Simulation summary

| crystal | space group | system | theory | result | experiment |
|---|---|---|---|---|---|
| Ni3N | R-3c | - | DFT-r2SCAN | energy of formation 0.0 eV/atom | Ni3N (P6322): formation enthalpy = 0.85 kJ/mol (298 K) |
| rhombohedral Be$_2$C$_3$U$_4$ | R$\bar{3}$m, no. 166 | - | DFT-r2SCAN | volume 13 Å³/atom | - |
| orthorhombic Au$_5$BrS$_2$ | Imma, no. 74 | - | DFT-HSE06 | calculated least direct gap 1.82 eV | - |
| Li2CoSiO4 | I-42m | gap: HSE06, wavelength: 589, thickness: 500 | r²SCAN+U with independent particles and HSE06's gap, at 589 nm | refractive index at 589 nm, if that lies below the direct gap 1.72; birefringence at 589 nm, if that lies below the direct gap 0.037 | - |
| rhombohedral CoO$_3$Ti | R$\bar{3}$, no. 148 | - | PBEsol+DMFT at 600 K | magnetic ions' share of the states at the poorer edge of the gap by DMFT, taken as 0 if there is no gap or a wide band sets it 2 %; mean lasting moment of the Co atoms by DMFT 2.9 μB | - |
| rhombohedral NO$_2$Si | R$\bar{3}$, no. 148 | - | DFT-r2SCAN | volume 16 Å³/atom | - |
| fergusonite LaNbO$_4$ | - | - | DFT-r2SCAN | shear modulus 39 GPa; Young's modulus 103 GPa | - |
| Li2CuCo2O6 | C2/m | - | r²SCAN+U | volume 9 Å³/atom | - |
| Co3AuN | Pm-3m | double counting: fixed, kelvin: 600 | PBEsol+DMFT at 600 K with a fixed double counting | magnetic ions' share of the states at the poorer edge of the gap by DMFT, taken as 0 if there is no gap or a wide band sets it 0.0 % | - |
| orthorhombic CrP$_2$ | Pnnm, no. 58 | - | r²SCAN+rVV10 | largest atomic moment 2.18 μB; magnetisation 0.00 T; lead of parallel spins over the best other order -127.3 meV per magnetic atom | - |
| LiAuI3Br | Pc | start: r²SCAN | GW (G0W0 from r²SCAN) | calculated band gap 1.6 eV | - |
| NaAu3Zn2 | P6/mmm | - | DFT-PBE | net moment 0.0 μB/atom | - |